Simulation summary

1. scandium rhodium boride Sc2Rh6B (space group Fm-3m), (111) surface, film 4.6 angstroms in thickness: HSE work function φ 4.57 eV
2. NbRh8 intermetallic (space group I4/mmm), (001) surface, film 7.6 angstroms in thickness: HSE work function φ 4.86 eV
3. nickel silicide Ni5Si2 (space group Cccm), (110) surface, film 10.0 angstroms in thickness: r²SCAN work function φ 4.81 eV
4. SrPtGa intermetallic (space group P-6m2), (11-20) surface, film 4.3 angstroms in thickness: GGA-PBEsol work function φ 3.06 eV